First-principles data

Formula, Space group, Case, Theory, Remark, Result
tetragonal Ti-Ni-Al compound TiNi2Al, "P4/mmm, #123", -, r2SCAN, -, electronic density of states near the Fermi level (within about 0.2 eV) 0.771 states/eV per atom; mean carrier speed at the Fermi energy 3.547 10⁵ m/s
orthorhombic Mn-Fe-Pd compound Mn2FePd6, "Fmmm, #69", +1.5% shear strain between [100] and [010], WC, not the ground state, electronic density of states near the Fermi level (within about 0.2 eV) 0.845 states/eV per atom; electron spin polarization in an energy window around EF -28.08 %; highest spin magnetic moment among all atomic sites 3.631 μB
hexagonal vanadium telluride VTe2, "P6_3mc, #186", at 0.5 GPa, LDA, -, electronic density of states near the Fermi level (within about 0.2 eV) 0.943 states/eV per atom
BaPdRuGe2, I-4m2, -, OFR2, -, electronic density of states near the Fermi level (within about 0.2 eV) 0.312 states/eV per atom